Computed values

Ca1 Cu4 In8 (I4/mmm)
functional: r²SCAN
average imaginary part of the interband relative permittivity (800–2500 nm): 75

Au2 Bi1 Pd5 (I4/mmm)
functional: r²SCAN
imaginary dielectric function ε<sub>2</sub> (interband only) at 3 eV: 11
imaginary dielectric function ε<sub>2</sub> (interband only) at 5 eV: 6.4